Simulation summary

harmonic transition-state theory on rev-vdW-DF2 run on dissociation of adsorbed HCOOH into adsorbed HCOO and H on CH2CHCH2-precovered Mo(110) (2.7 CH2CHCH2 per nm²), 1.12 nm² of surface per periodic cell (remark: this method missed its lab check on clean surfaces' barriers; the barrier may be too high, as the path starts above the reactants' lowest state; any barrier to entering the layer is left out) finished: log10 of the reaction probability per collision from the gas (300 °C, if the layer doesn't block it) = 0.0